Computed values

BiCrI6 (C2) | rVV10 | formation enthalpy -0.79 eV atom⁻¹
Pb7STe6 (R-3m) | DFT (r2SCAN) | calculated minimum direct band gap 0.946 eV